DFT results

A neutral Si vacancy (VSi) in Ti2WSi2 [P4/mbm] (30 atoms per supercell, pure elements as reference) was studied in SevenNet-0 (machine-learned potential), where its formation energy equals 2.50 eV.
Sn substituting for Al (SnAl) (site 7 of 8) in Al8PAs3Sb4 [Pm] (1/16 substitution) was studied in hybrid DFT (HSE06), where its substitution energy equals 1.57 eV.
Within DFT (r2SCAN), the (100) face of V4Pd [Fmmm] (6.1 Å thick film) (remark: doubtful) is found to have a work function of 3.92 eV.
A thin film exposing the (11-20) face of CoCuSn4 (approximately 9 Å thick, {110} in cubic notation, with aluminum replacing the outermost tin) was studied in DFT (PBEsol) (remark: doubtful), where its density of states within about 0.2 eV of the Fermi level equals 0.539 states/eV per atom.